## unhydroxylated α-quartz SiO2(0001) terminated by siloxane bridges, one impact of a neutral 25 eV Ar atom, incident along the normal, on a line that passes 1.66 Å from O at the top and 1.59 Å from O 0.2 Å below the top, slab at 0 K
r2SCAN molecular dynamics results
remark: not checked against measurements; a longer run might end differently; one trajectory, not a mean
relaxed vertical depth of the Ar left in or on the host, below its highest atom, negative above: 1.7 Å
distance from the Ar that stays to the nearest O atom (after relaxing): 2.63 Å
number of unrestored bonds in the slab between the remaining atoms, after relaxing: 0.00